Simulation summary

Calculations on Ca<sub>2</sub>Hf<sub>2</sub>O<sub>3</sub>S<sub>3</sub> (#42) (lattice parameters set to Ca<sub>2</sub>Ti<sub>2</sub>S<sub>3</sub>O<sub>3</sub> values) with DFT-PBEsol yield a mean nearest-neighbour distance of 2.175 Å and an average Hf-site bond length (2 nearest neighbors) of 1.955 Å. Calculations on Mo3Se5Te (Cm) with GFN1-xTB (tight binding) (remark: doubtful: it relaxed to a cell whose proportions differ from the given one's by over 8%) yield a conduction-band effective mass of 0.95 m_0. With DFT-HSE06, we obtain for Mg<sub>2</sub>O<sub>4</sub>SnZn (#10) (under 8 GPa pressure) a largest Zn–ligand distance in the first coordination shell of 2.134 Å and a volume change of -5.575 %. With DFT-HSE06, we obtain for Mg7S5Se2 (R-3m) a calculated bandgap of 2.90 eV. With r2SCAN+rVV10, we obtain for Ge<sub>2</sub>Ni<sub>2</sub>PtW (#99) an average volume per atom of 13.5 Å^3/atom. With DFT-HSE06, we obtain for nickel tungstate (NiWO<sub>4</sub>) (#13) (remark: not the ground state) a calculated bandgap of 3.44 eV. As measured, NiWO4 (P2/c) has a band gap of 2.97 eV (wolframite). With DFT-PBEsol, we obtain for stannite Cu<sub>2</sub>HgS<sub>4</sub>Sn ((001) biaxial strain, ε<sub>∥</sub> = -3%, ε<sub>⊥</sub> = 0) an elastic strain energy of 20.76 meV/atom and an average in-plane normal stress (+ tensile, − compressive) of -5.508 GPa. With DFT (LDA), we obtain for Pd5PbAs (P4/mmm) (-1.6% biaxial strain in the (001) plane) (remark: doubtful) a near-Fermi-level density of states (DOS, window half-width ≈ 0.2 eV) of 0.362 states/eV per atom and an elastic strain energy of 5.382 meV/atom. With DFT-r2SCAN, we obtain for Cd<sub>2</sub>Fe<sub>3</sub>Ge (#166) a near-Fermi-level density of states (DOS, window half-width ≈ 0.2 eV) of 0.772 states/eV per atom, a spin polarization near the Fermi level of -46.86 % and a maximum local spin moment of 2.549 μB. Calculations on brownmillerite Fe<sub>2</sub>O<sub>5</sub>Sr<sub>2</sub> (#57) (-0.8% axial strain in the [010] direction) with DFT-HSE06 yield a maximum local spin moment of 4.132 μB. Measurements on unstrained Fe2O5Sr2 (Pnma) find an ordered moment of 4.5 μB (for Fe, 77 K). With RPA@r2SCAN, we obtain for AlCoNiTa (#216) an E<sub>f</sub> of -0.38 eV per atom. With r2SCAN+rVV10, we obtain for ordered SrSe<sub>0.8</sub>Te<sub>0.2</sub> (#87) a hole eff. mass (directional harmonic avg.) of 0.444 m_0. With DFT-PBEsol, we obtain for NaAgBaFeV2O8 (P3m1) (+2% biaxial strain in the (0001) plane, other dimensions held) an elastic strain energy of 7.335 meV/atom and an average in-plane normal stress (+ tensile, − compressive) of 4.789 GPa. Calculations on arsenic monoselenide (AsSe) (#14) (under 6 GPa pressure) with r2SCAN+D3(BJ) yield a conduction-band effective mass of 0.43 m_0. Calculations on C<sub>2</sub>H<sub>6</sub>Cl<sub>2</sub>STe (#4) (lattice parameters set to C<sub>2</sub>H<sub>6</sub>Cl<sub>2</sub>SSe values) with HSE06+D3 yield a calculated minimum direct energy gap of 3.505 eV. Calculations on Fe<sub>2</sub>Ru<sub>9</sub>Zn (#123) with PET-OMat-S (machine-learned potential) yield a Voigt–Reuss–Hill shear modulus of 116.6 GPa, a modulus of elasticity (Hill average) of 299.4 GPa, an elastic tensor component C<sub>11</sub> of 337.6 GPa, an elastic tensor component C<sub>12</sub> of 173.3 GPa, an elastic tensor component C<sub>13</sub> of 177.8 GPa and an elastic tensor component C<sub>33</sub> of 343.0 GPa. With r2SCAN+SOC, we obtain for Cu<sub>3</sub>Ti (#221) (lattice parameters set to TiPd<sub>3</sub> values) a net magnetic moment μ of 0.46 Bohr magnetons per atom. Calculations on ordered InSe<sub>0.5</sub>S<sub>0.5</sub> (#187) ((0001) in-plane biaxial strain of -1%) with GW (G0W0@PBE) yield a calculated bandgap of 1.43 eV. Calculations on Pt2Ni3Al5 (P4/mmm) with DFT-PBEsol yield a near-Fermi-level density of states (DOS, window half-width ≈ 0.2 eV) of 0.389 states/eV per atom. Calculations on AlCu<sub>6</sub>Ti<sub>5</sub> (#71) with MACE-MPA-0 (machine-learned potential) yield a compression modulus of 118 GPa. With HSE06@PBE, we obtain for Sr3Ta2O8 (R-3m) (+2% uniaxial strain along [1-100]) (remark: doubtful: the cells may differ in a second way, such as a distortion that only some of them made, so their differences needn't come from the stated change) a calculated bandgap of 5.72 eV. With DFT-r2SCAN, we obtain for ordered Ni<sub>2</sub>Ge<sub>0.5</sub>Si<sub>0.5</sub> (#123) an average volume per atom of 12.7 Å^3/atom. With DFT-PBEsol, we obtain for Ca<sub>4</sub>CsK<sub>2</sub>RbSb<sub>4</sub> (#107) an E<sub>f</sub> of -0.81 eV per atom. With DFT-r2SCAN, we obtain for Ge<sub>2</sub>NbNi<sub>2</sub>Zr (#31) a near-Fermi-level density of states (DOS, window half-width ≈ 0.4 eV) of 0.532 states/eV per atom.